Computed values

crystal; case; functional; remark; trap energy ET − EV for the +4/+3 transition, with respect to the a-In₃GaZn₂O₈ valence band [eV]
O vacancy with added S near the amorphous Al₂O₃/amorphous In₃GaZn₂O₈ interface; in the amorphous In₃GaZn₂O₈, 0.4 Å away from interface 1; hybrid DFT (HSE06); "one site in one model; one charge is only metastable; the glass itself may hold the carrier; the passivant doesn't stay bonded at the defect; includes a wider rearrangement of the stack; an unsure charge correction; this method missed its lab check"; 3.14